Simulation summary

compound, system, functional, remark, result
CCHCHCHCO* → CCHCHCHC* + O* on Rh(111), -, harmonic transition-state theory on optB88-vdW//rev-vdW-DF2, the same calculation in rev-vdW-DF2 missed its lab check on barriers, "log10 of the forward rate constant in s⁻¹ at 200 °C -0.9; log10 of the forward rate constant in s⁻¹ at 300 °C 1.6; log10 of the forward rate constant in s⁻¹ at 400 °C 3.4; log10 of the reverse rate coefficient in s⁻¹ per surface site at 300 °C, for unit coverages of the reacting species -1.7"
the reaction WCl6* + H* → WCl5* + HCl* on Si-terminated tetragonal WSi2(112), -, harmonic transition-state theory on rev-vdW-DF2, "this method missed its lab check on barriers; only an estimate, as no saddle converged", "log10 of the forward rate constant in s⁻¹ at 200 °C, per site at unit coverages -0.3; log10 of the forward rate constant in s⁻¹ at 300 °C, per site at unit coverages 1.9; log10 of the forward rate constant in s⁻¹ at 400 °C, per site at unit coverages 3.5; log10 of the reverse rate coefficient in s⁻¹ per surface site at 300 °C, for unit coverages of the reacting species 3.2"
the reaction Mo(N(CH3)2)4* → Mo(N(CH3)2)3* + N(CH3)2* on Mo(110) precovered with 3.4 N(CH3)2 per nm², 1.75 nm² cell, harmonic transition-state theory on r2SCAN+rVV10//rev-vdW-DF2, "the same calculation in rev-vdW-DF2 missed its lab check on clean surfaces' barriers; may be too fast, as any rise to the separated fragments isn't counted", "log10 of the forward rate constant in s⁻¹ at 200 °C 9.1; log10 of the forward rate constant in s⁻¹ at 300 °C 9.8; log10 of the forward rate constant in s⁻¹ at 400 °C 10.2; log10 of the probability of reaction per impinging gas molecule at 300 °C, provided the layer does not block it -2.9"
the reaction CH3C(C)C(C)CH3* + O* → CH3C(C)C(C)CH2* + OH* on Ru(10-11), -, harmonic transition-state theory on optB88-vdW//rev-vdW-DF2, the same calculation in rev-vdW-DF2 missed its lab check on barriers, "log10 of the forward rate constant in s⁻¹ at 200 °C, per site at unit coverages 1.6; log10 of the forward rate constant in s⁻¹ at 300 °C, per site at unit coverages 3.5; log10 of the forward rate constant in s⁻¹ at 400 °C, per site at unit coverages 4.8; log10 of the reverse rate coefficient in s⁻¹ per surface site at 300 °C, for unit coverages of the reacting species 9.9"
reaction Cu(dmap)2* → Cu(dmap)* + dmap* on Cu(111), dmap: 1-dimethylamino-2-propoxide, harmonic transition-state theory on RPBE//rev-vdW-DF2, the saddle has no imaginary mode on a rigid slab, "log10 of the forward rate constant in s⁻¹ at 200 °C 5.8; log10 of the forward rate constant in s⁻¹ at 300 °C 6.9; log10 of the forward rate constant in s⁻¹ at 400 °C 7.7; log10 of the reverse rate coefficient in s⁻¹ per surface site at 300 °C, for unit coverages of the reacting species 6.4; log10 of the reactive sticking probability at 300 °C -11.7"
"RhH(PF3)3(ads) → RhH(PF3)2(ads) + PF3(ads) on RhSi(011) with Si termination, MnP structure type, axes b < a < c", -, harmonic transition-state theory on optB88-vdW//rev-vdW-DF2, the same calculation in rev-vdW-DF2 missed its lab check on barriers, "log10 of the forward rate constant in s⁻¹ at 200 °C 8.5; log10 of the forward rate constant in s⁻¹ at 300 °C 9.1; log10 of the forward rate constant in s⁻¹ at 400 °C 9.5; log10 of the reverse rate coefficient in s⁻¹ per surface site at 300 °C, for unit coverages of the reacting species 4.3"
the reaction Ti(NH)F3* + H* → Ti(NH)F2* + HF* on N/Ti-terminated TiN(100), -, harmonic transition-state theory on rev-vdW-DF2, "this method missed its lab check on barriers; freeing the products takes more than this barrier; only an estimate, as no saddle converged; a reactant or product has no intact minimum", "log10 of the forward rate constant in s⁻¹ at 200 °C, per site at unit coverages -4.4; log10 of the forward rate constant in s⁻¹ at 300 °C, per site at unit coverages -1.2; log10 of the forward rate constant in s⁻¹ at 400 °C, per site at unit coverages 1.0"
the reaction SiH3N(CH3)2* → N(CH3)2* + SiH3* on Ru/Si-terminated CsCl-type RuSi(110), -, harmonic transition-state theory on rev-vdW-DF2, this method missed its lab check on barriers; the saddle has no imaginary mode on a rigid slab; it probably has a faster way to split, "log10 of the forward rate constant in s⁻¹ at 200 °C 2.0; log10 of the forward rate constant in s⁻¹ at 300 °C 4.0; log10 of the forward rate constant in s⁻¹ at 400 °C 5.4; log10 of the reverse rate coefficient in s⁻¹ per surface site at 300 °C, for unit coverages of the reacting species 8.8; log10 of the reactive sticking probability at 300 °C 0.0"
reaction Ti(N(CH3)2)3(Cp)* → Ti(N(CH3)2)3* + (Cp)* on Si-terminated TiSi(210) (axes b < c < a), -, harmonic transition-state theory on r2SCAN+rVV10//rev-vdW-DF2, the same calculation in rev-vdW-DF2 missed its lab check on barriers, "log10 of the forward rate constant in s⁻¹ at 200 °C 4.5; log10 of the forward rate constant in s⁻¹ at 300 °C 5.9; log10 of the forward rate constant in s⁻¹ at 400 °C 6.9; log10 of the reverse rate coefficient in s⁻¹ per surface site at 300 °C, for unit coverages of the reacting species -6.6; log10 of the reactive sticking probability at 300 °C -2.9"
Al(CH3)2BrCl(ads) + TiBr3(ads) → Ti(CH3)Br3(ads) + Al(CH3)BrCl(ads) on Al-terminated γ-TiAl(110), -, harmonic transition-state theory on r2SCAN+rVV10//rev-vdW-DF2, "the same calculation in rev-vdW-DF2 missed its lab check on barriers; the energy of spin polarization is rev-vdW-DF2's; only an estimate, as no saddle converged; the slab's lower magnetic state isn't used; further bonds break past the saddle", "log10 of the forward rate constant in s⁻¹ at 200 °C, per site at unit coverages 3.4; log10 of the forward rate constant in s⁻¹ at 300 °C, per site at unit coverages 4.9; log10 of the forward rate constant in s⁻¹ at 400 °C, per site at unit coverages 5.8"
reaction Mo(N(CH3)2)* → Mo* + N(CH3)2* on Mo/N-terminated β-Mo2N(001), -, harmonic transition-state theory on r2SCAN+rVV10//rev-vdW-DF2, the same calculation in rev-vdW-DF2 missed its lab check on barriers, "log10 of the forward rate constant in s⁻¹ at 200 °C 5.1; log10 of the forward rate constant in s⁻¹ at 300 °C 6.4; log10 of the forward rate constant in s⁻¹ at 400 °C 7.4; log10 of the reverse rate coefficient in s⁻¹ per surface site at 300 °C, for unit coverages of the reacting species 11.5"
the reaction CH3Cl* → CH3* + Cl* on Si-terminated TaSi2(10-12), -, harmonic transition-state theory on r2SCAN+rVV10//rev-vdW-DF2, the same calculation in rev-vdW-DF2 missed its lab check on barriers; a structure isn't fully relaxed, "log10 of the forward rate constant in s⁻¹ at 200 °C 7.4; log10 of the forward rate constant in s⁻¹ at 300 °C 8.5; log10 of the forward rate constant in s⁻¹ at 400 °C 9.3; log10 of the reverse rate coefficient in s⁻¹ per surface site at 300 °C, for unit coverages of the reacting species -9.1; log10 of the reactive sticking probability at 300 °C -3.8"
the reaction Mo(PF3)6* → Mo(PF3)5* + PF3* on Si-terminated hexagonal MoSi2(10-11), -, harmonic transition-state theory on rev-vdW-DF2, this method missed its lab check on barriers, "log10 of the forward rate constant in s⁻¹ at 200 °C -0.7; log10 of the forward rate constant in s⁻¹ at 300 °C 1.7; log10 of the forward rate constant in s⁻¹ at 400 °C 3.5; log10 of the reverse rate coefficient in s⁻¹ per surface site at 300 °C, for unit coverages of the reacting species -3.2; log10 of the reactive sticking probability at 300 °C -12.7"
the reaction Ni(acac)2* → Ni(acac)* + acac* on Al/Ni-terminated NiAl(110) precovered with 12.2 Al per nm², "1.64 nm² cell, acac: acetylacetonate", harmonic transition-state theory on rev-vdW-DF2, "this method missed its lab check on clean surfaces' barriers; an adsorbed state may be short-lived; the barrier may be far too high, as the path may not begin at the reactant's lowest pose; the saddle has no imaginary mode on a rigid slab; the saddle is mainly another motion than the bond's breaking; may be too fast, as any rise to the separated fragments isn't counted", log10 of the forward rate constant in s⁻¹ at 200 °C 9.0; log10 of the forward rate constant in s⁻¹ at 300 °C 10.0; log10 of the forward rate constant in s⁻¹ at 400 °C 10.6
decomposition of surface-bound SiH3OH to surface-bound SiH3 and OH on silicon-terminated Mo3Si(110), -, harmonic transition-state theory on r2SCAN+rVV10//rev-vdW-DF2, the same calculation in rev-vdW-DF2 missed its lab check on barriers, "log10 of the forward rate constant in s⁻¹ at 200 °C 9.4; log10 of the forward rate constant in s⁻¹ at 300 °C 10.0; log10 of the forward rate constant in s⁻¹ at 400 °C 10.4; log10 of the reverse rate coefficient in s⁻¹ per surface site at 300 °C, for unit coverages of the reacting species 11.1; log10 of the reactive sticking probability at 300 °C 0.0"
ZnF2* → ZnF* + F* on W(110), -, harmonic transition-state theory on optB88-vdW//rev-vdW-DF2, "the same calculation in rev-vdW-DF2 missed its lab check on barriers; an adsorbate has partly split; no saddle, as the path falls straight to the products", log10 of the forward rate constant in s⁻¹ at 200 °C 11.8; log10 of the forward rate constant in s⁻¹ at 300 °C 11.8; log10 of the forward rate constant in s⁻¹ at 400 °C 11.8
BHF* → BF* + H* on Ir(111), -, harmonic transition-state theory on RPBE//rev-vdW-DF2, the saddle is mainly another motion than the bond's breaking, "log10 of the forward rate constant in s⁻¹ at 200 °C 11.5; log10 of the forward rate constant in s⁻¹ at 300 °C 11.6; log10 of the forward rate constant in s⁻¹ at 400 °C 11.7; log10 of the reverse rate coefficient in s⁻¹ per surface site at 300 °C, for unit coverages of the reacting species 0.2"
Co(CO)4* → Co(CO)3* + CO* on Al/Co-terminated CoAl(110), -, harmonic transition-state theory on r2SCAN+rVV10//rev-vdW-DF2, "the same calculation in rev-vdW-DF2 missed its lab check on barriers; it probably has a faster way to split; no saddle, as the path falls straight to the products; the slab's lower magnetic state isn't used", "log10 of the forward rate constant in s⁻¹ at 200 °C 11.5; log10 of the forward rate constant in s⁻¹ at 300 °C 11.7; log10 of the forward rate constant in s⁻¹ at 400 °C 11.8; log10 of the reverse rate coefficient in s⁻¹ per surface site at 300 °C, for unit coverages of the reacting species 3.3; log10 of the reactive sticking probability at 300 °C 0.0"
the reaction Ti(CH3)Cl3* + SiI3* → Ti(CH3)Cl2* + SiClI3* on Si-terminated C54-TiSi2(111), -, harmonic transition-state theory on r2SCAN+rVV10//rev-vdW-DF2, "the same calculation in rev-vdW-DF2 missed its lab check on barriers; close to its periodic image, so may depend on the cell's size; further bonds break past the saddle", "log10 of the forward rate constant in s⁻¹ at 200 °C, per site at unit coverages 0.3; log10 of the forward rate constant in s⁻¹ at 300 °C, per site at unit coverages 2.6; log10 of the forward rate constant in s⁻¹ at 400 °C, per site at unit coverages 4.3"
"loss of one H atom from adsorbed COOH to the Co/Si-terminated CoSi(100) surface, leaving CO2* and H*", -, harmonic transition-state theory on r2SCAN+rVV10//rev-vdW-DF2, the same calculation in rev-vdW-DF2 missed its lab check on barriers; the slab's lower magnetic state isn't used, "log10 of the forward rate constant in s⁻¹ at 200 °C 1.4; log10 of the forward rate constant in s⁻¹ at 300 °C 3.4; log10 of the forward rate constant in s⁻¹ at 400 °C 4.9; log10 of the reverse rate coefficient in s⁻¹ per surface site at 300 °C, for unit coverages of the reacting species 4.3"
the reaction SiICH2CHCH2* → SiCH2CHCH2* + I* on Si-terminated IrSi(011) (axes b < a < c), -, harmonic transition-state theory on r2SCAN+rVV10//rev-vdW-DF2, the same calculation in rev-vdW-DF2 missed its lab check on barriers, "log10 of the forward rate constant in s⁻¹ at 200 °C 6.9; log10 of the forward rate constant in s⁻¹ at 300 °C 7.9; log10 of the forward rate constant in s⁻¹ at 400 °C 8.6; log10 of the reverse rate coefficient in s⁻¹ per surface site at 300 °C, for unit coverages of the reacting species 10.2"
the reaction NH2* + NH* → NH3* + N* on Hf/N-terminated HfN(100), -, harmonic transition-state theory on RPBE//rev-vdW-DF2, the program warned about an electronic state, "log10 of the forward rate constant in s⁻¹ at 200 °C, per site at unit coverages -2.9; log10 of the forward rate constant in s⁻¹ at 300 °C, per site at unit coverages 0.0; log10 of the forward rate constant in s⁻¹ at 400 °C, per site at unit coverages 2.1"
the reaction TaF3* → TaF2* + F* on Al-terminated Al3Ta(110), -, harmonic transition-state theory on optB88-vdW//rev-vdW-DF2, the same calculation in rev-vdW-DF2 missed its lab check on barriers, "log10 of the forward rate constant in s⁻¹ at 200 °C 9.2; log10 of the forward rate constant in s⁻¹ at 300 °C 9.9; log10 of the forward rate constant in s⁻¹ at 400 °C 10.4; log10 of the reverse rate coefficient in s⁻¹ per surface site at 300 °C, for unit coverages of the reacting species 11.5; log10 of the reactive sticking probability at 300 °C 0.0"
BHCl* → BH* + Cl* on Ni(111), -, harmonic transition-state theory on optB88-vdW//rev-vdW-DF2, the same calculation in rev-vdW-DF2 missed its lab check on barriers; the saddle has no imaginary mode on a rigid slab, "log10 of the forward rate constant in s⁻¹ at 200 °C 7.7; log10 of the forward rate constant in s⁻¹ at 300 °C 8.6; log10 of the forward rate constant in s⁻¹ at 400 °C 9.2; log10 of the reverse rate coefficient in s⁻¹ per surface site at 300 °C, for unit coverages of the reacting species 6.2"
CNH2(ads) → NH2(ads) + C(ads) on Co(0001), -, harmonic transition-state theory on r2SCAN+rVV10//rev-vdW-DF2, the same calculation in rev-vdW-DF2 missed its lab check on barriers, "log10 of the forward rate constant in s⁻¹ at 200 °C -6.3; log10 of the forward rate constant in s⁻¹ at 300 °C -3.1; log10 of the forward rate constant in s⁻¹ at 400 °C -0.8; log10 of the reverse rate coefficient in s⁻¹ per surface site at 300 °C, for unit coverages of the reacting species 2.0"
reaction Ta(NH3)Cp(CO)* → TaCp(CO)* + NH3* on N-terminated ε-TaN(10-11), -, harmonic transition-state theory on r2SCAN+rVV10//rev-vdW-DF2, "the same calculation in rev-vdW-DF2 missed its lab check on barriers; the barrier may be far too high, as the path may not begin at the reactant's lowest pose", "log10 of the forward rate constant in s⁻¹ at 200 °C 6.5; log10 of the forward rate constant in s⁻¹ at 300 °C 7.8; log10 of the forward rate constant in s⁻¹ at 400 °C 8.8; log10 of the reverse rate coefficient in s⁻¹ per surface site at 300 °C, for unit coverages of the reacting species -0.5"
reaction Pt(cyclo[C(CH2)CHCHCHCH])* → Pt* + cyclo[C(CH2)CHCHCHCH]* on Si-terminated PtSi(011) (axes b < a < c), -, harmonic transition-state theory on rev-vdW-DF2, this method missed its lab check on barriers; the saddle has no imaginary mode on a rigid slab, "log10 of the forward rate constant in s⁻¹ at 200 °C 6.0; log10 of the forward rate constant in s⁻¹ at 300 °C 7.2; log10 of the forward rate constant in s⁻¹ at 400 °C 8.0; log10 of the reverse rate coefficient in s⁻¹ per surface site at 300 °C, for unit coverages of the reacting species 11.7"
reaction SiH4* → SiH3* + H* on Si-terminated ZrSi2(021) (axes c < a < b), -, harmonic transition-state theory on optB88-vdW//rev-vdW-DF2, the same calculation in rev-vdW-DF2 missed its lab check on barriers; DFT didn't follow the whole path, "log10 of the forward rate constant in s⁻¹ at 200 °C 9.7; log10 of the forward rate constant in s⁻¹ at 300 °C 10.1; log10 of the forward rate constant in s⁻¹ at 400 °C 10.3; log10 of the reverse rate coefficient in s⁻¹ per surface site at 300 °C, for unit coverages of the reacting species -0.1; log10 of the reactive sticking probability at 300 °C -1.9"
reaction cyclo[C(CH2CH3)(Si)CHCHCHCH]* → (EtCp)* + Si* on Si-terminated CoSi2(111), -, harmonic transition-state theory on RPBE//rev-vdW-DF2, -, "log10 of the forward rate constant in s⁻¹ at 200 °C 2.7; log10 of the forward rate constant in s⁻¹ at 300 °C 4.4; log10 of the forward rate constant in s⁻¹ at 400 °C 5.7; log10 of the reverse rate coefficient in s⁻¹ per surface site at 300 °C, for unit coverages of the reacting species 8.6"